Simulation summary

We ran DFT-PBEsol on the (11-20) surface of rhombohedral GeSiCSn in R3m, #160 (5.7 Å thin film) (remark: doubtful: it includes the strain energy of another functional's geometry) and found that its specific surface energy is 1.2 J/m^2.
We ran DFT-PBE on the (100) surface of C54-TiSi2 (4.8 Å thin film) and found that its specific surface energy is 1.9 J/m^2.